First-principles data

Formula  System  Theory  Remark  Energy of the atom in the sixth layer relative to the ninth layer [eV]
H-passivated Ge(001)-(2×1)  neutral Si atom on Ge's site, 1.28 nm² supercell  RPBE//r2SCAN+rVV10  r2SCAN+rVV10 missed its lab check  0.00